r2SCAN (VASP) predicts that chemisorbed oxygen on Co/Ni(111) capped with one monolayer of Ni (+2% strain) has an energy of adsorption of oxygen at 1/4 ML surface coverage of -2.28 eV and a work function change at 1/4 ML of 0.94 eV. DFT-r2SCAN predicts that a (10$\bar{1}$4) GB in Ru with C inserted in interstice 1 has a segregation energy per point defect of -1.66 eV, a specific grain-boundary energy of 0.87 J/m2, an excess volume of 0.385 Å and a specific grain boundary resistance of 0.675 fΩ m². r2SCAN (CP2K, on a learned potential's structure, f shell: True, mesh ang: 36, transmission mesh ang: 190) gives the Ru (21$\bar{3}$0) grain boundary (structure 2) a specific grain boundary resistance of 1.050 fΩ m². the mean of r2SCAN and BEEF-vdW predicts that oxygen on Co(0001) at +2% strain has an energy of adsorption of oxygen at 1/4 ML surface coverage of -2.68 eV, an O adsorption energy (θ = 1/4 → 1/2 ML) of -1.86 eV, an oxygen adsorption energy for the coverage step from 1/2 to 1 ML of -1.03 eV, an O–surface stretching frequency at 1/4 ML of 478 cm-1 and a surface–subsurface layer swap energy with adsorbed O of 0.00 eV per atom. DFT-r2SCAN predicts that a (11-23) grain boundary in Ru with P in hole 2 has a segregation energy per point defect of -2.00 eV and an excess volume of 0.641 Å. the mean of r2SCAN and BEEF-vdW predicts that oxygen on the (111) face of platinum subjected to +1% strain has an energy of adsorption of oxygen at 1/4 ML surface coverage of -1.16 eV, a work function change at 1/4 ML of 0.14 eV and a surface–subsurface layer swap energy with adsorbed O of 0.00 eV per atom. a tunnelling model on HSE06 + spin-orbit coupling predicts that P for Si in plane 5 (site 1, with 4 Si as neighbours) at a contact of amorphous Ti0.50Si0.50 on Si, sample 17 has a log10(ρc [Ω·cm²]) of -9.52. r2SCAN (VASP, on a learned potential's structure, cutoff ev: 450, grain ang: 13, mesh ang: 32, relaxed ang: 9) predicts that a Σ13(510) boundary in copper with carbon occupying interstice 1, the host atom at the loose site replaced by oxygen and the one at the tight site removed has a segregation energy per point defect of -0.83 eV. a tunnelling model on HSE06 + spin-orbit coupling predicts that S for Si in plane 4 (site 6, with 4 Si as neighbours) at a contact of amorphous Ti0.50Si0.50 on Si, wide sample 8 has a log10(ρc [Ω·cm²]) of -9.33. DFT-r2SCAN gives a Σ9(114) boundary in copper with sulfur segregated to interstitial site 1 an excess volume of 0.837 Å and a specific grain boundary resistance of 0.483 fΩ m². r2SCAN (CP2K, on a learned potential's structure, repeats: 2x2x1) predicts that the interfacial B diffusion step in Si(110)/SiO$_2$ (model E, entry 21, path Si⁰→Si²⁺→O, r(Si-Si) = 2.37 Å, θ(Si-O-Si) = 134°, charge = +1) has a formation energy (references: atom in bulk crystalline Si, host with the same charge) of 2.03 eV. DFT-r2SCAN predicts that the B dopant occupying void site 1, surrounded by 1 Ti and 6 Si atoms, in the film of amorphous-Ti$_{0.50}$Si$_{0.50}$-on-Si contact sample 17 has a volume change on adding the dopant of 1.14 Å3, a residual energy following removal of the dopant impurity of -0.00016 eV and an absolute residual ΔV after dopant removal of 0.019 Å3. HSE06 (our DFT code, free layers: 2, layers: 4) predicts that the Rh/Ru/Os(0001) surface (one Rh layer) with adsorbed oxygen has an energy of adsorption of oxygen at 1/4 ML surface coverage of -1.75 eV and a work function change at 1/4 ML of 0.55 eV. r2SCAN (VASP, unrelaxed) predicts that substitutional S on Ge site 3 (4 Ti and 3 Si neighbors) in the amorphous Ti$_{0.50}$(Si,Ge)0.50 contact film on Si$_{0.5}$Ge$_{0.5}$ (wide sample 3) has a segregation energy relative to the bulk of -1.51 eV and an electron barrier height shift of -0.021 eV. r2SCAN (CP2K, on a learned potential's structure, mesh ang: 28, transmission mesh ang: 130) predicts that a Σ3 (110) twist grain boundary in Cu with O at interstitial site 2 has a specific grain boundary resistance of 0.623 fΩ m². the mean of r2SCAN and BEEF-vdW gives O/Ir(1 ML)/Pd/Cu(111) (ε = +4.2%) an energy of adsorption of oxygen at 1/4 ML surface coverage of -2.02 eV, an O adsorption energy (θ = 1/4 → 1/2 ML) of -1.30 eV, an oxygen adsorption energy for the coverage step from 1/2 to 1 ML of 0.23 eV, a work function change at 1/4 ML of 0.27 eV, an O–surface stretching frequency at 1/4 ML of 551 cm-1 and a surface–subsurface layer swap energy with adsorbed O of 0.28 eV per atom. DFT-r2SCAN gives a (20$\bar{2}$1) ruthenium grain boundary decorated with an interstitial S atom in void 1 and a substitutional O atom on the dilated lattice site a segregation energy per point defect of -1.67 eV, a specific grain-boundary energy of -1.21 J/m2, an excess volume of 1.03 Å and a specific grain boundary resistance of 0.925 fΩ m². DFT-HSE06 predicts that the Ge jump along O-C-O, with C replacing Si⁴⁺, at a +4.0%-strained Si(110)/SiO$_2$ interface (model B, around site 12, ∠Si-O-Si = 132° and 135°) has an activation barrier E$_a$ for the diffusion jump of 3.34 eV. HSE06 (our DFT code, on a learned potential's structure, coarse mesh) predicts that a (10$\bar{1}$3) GB in Ru with S inserted in interstice 1 has a segregation energy per point defect of -1.02 eV. kinetic Monte Carlo on PET-MAD (a learned potential) predicts that O on Ta(110) exposed to 300 L O$_2$ at 600 K has an O adatom coverage of 0.94 ML. LDA (VASP, on a learned potential's structure, mesh ang: 32) predicts that a Σ5(310) grain boundary in molybdenum with boron replacing the host atom at the small-volume site has a segregation energy per point defect of -3.88 eV. DFT-r2SCAN predicts that a (10$\bar{1}$5) GB in Ru with O inserted in interstice 1 has a segregation energy per point defect of -2.30 eV, a specific grain-boundary energy of 0.79 J/m2, an excess volume of 0.441 Å and a specific grain boundary resistance of 0.846 fΩ m². r2SCAN (VASP, free layers: 3, k points: 12, layers: 6) predicts that O/Ru(1 ML)/Os/Pd(111) (ε = +4%) has an energy of adsorption of oxygen at 1/4 ML surface coverage of -3.44 eV, an O adsorption energy (θ = 1/4 → 1/2 ML) of -2.55 eV and an oxygen adsorption energy for the coverage step from 1/2 to 1 ML of -2.12 eV. r2SCAN (our DFT code, mesh ang: 32, transmission mesh ang: 130) gives the Co Σ5(310) grain boundary co-doped with one P atom in void 2 and one N atom in place of Co at the roomy site a specific grain boundary resistance of 1.310 fΩ m². a tunnelling model on HSE06 + spin-orbit coupling predicts that Al_i in the a-Ti$_{0.50}$Si$_{0.50}$ layer of a contact to Si (site 1, coordination 2 Ti + 6 Si, wide sample #3) has a log10(ρc [Ω·cm²]) of -8.06. r2SCAN (VASP, free layers: 2, k points: 12, layers: 4) gives oxygen on the (0001) face of titanium an energy of adsorption of oxygen at 1/4 ML surface coverage of -6.36 eV and an O adsorption energy (θ = 1/4 → 1/2 ML) of -6.05 eV. HSE06 (CP2K, on relaxed structures, arrangements: 3, force limit: 0.015, mesh basis: TZV2P) gives Si hopping along Si⁴⁺-S(for O)-Si⁴⁺ in amorphous SiO2, model B (across 9: Si-O-Si 129°) at -3.9% strain with charge +1 an E$_{final}$ − E$_{initial}$ for the jump of 0.230 eV. the mean of r2SCAN and BEEF-vdW gives adsorbed oxygen on a single-layer Co skin on Os(0001) an energy of adsorption of oxygen at 1/4 ML surface coverage of -3.03 eV, an O–surface stretching frequency at 1/4 ML of 421 cm-1 and a surface–subsurface layer swap energy with adsorbed O of 0.45 eV per atom. r2SCAN (VASP, on a learned potential's structure, mesh ang: 32) gives a Σ17(223) grain boundary in Ir with C in hole 3 and N for its roomy atom and P for its tight atom a segregation energy per point defect of -0.65 eV. BEEF-vdW (Quantum ESPRESSO, free layers: 2, layers: 4) predicts that the Pd/Os/Ru(0001) surface (one Pd layer) with adsorbed oxygen has an energy of adsorption of oxygen at 1/4 ML surface coverage of -0.80 eV and an O–surface stretching frequency at 1/4 ML of 453 cm-1. r2SCAN (VASP, on a learned potential's structure, mesh: 2) predicts that O migration along the Si⁰–Si¹⁺–O path at the Si(001)/SiO$_2$ interface (model A, entry 16, Si–Si bond length 2.34 Å, Si–O–Si bond angle 139°) has an E$_{form}$ vs. the atom in crystalline Si of -0.36 eV. r2SCAN (our DFT code, four layers) gives the Tc/Co/Ru(0001) surface (one Tc layer) with adsorbed oxygen an oxygen adsorption energy for the coverage step from 1/2 to 1 ML of -3.20 eV.